PbCd2ZnF8 [#10] by DFT (r2SCAN) => Bader volume averaged over Pb sites 21.8 Å³, Bader volume averaged over Cd sites 14.8 Å³, Bader volume averaged over Zn sites 8.8 Å³, Bader volume averaged over F sites 15.1 Å³
Ni2TaGa [#225] by DFT (r2SCAN) => stiffness coefficient c11 238 GPa, stiffness coefficient c12 203 GPa, stiffness coefficient c44 102 GPa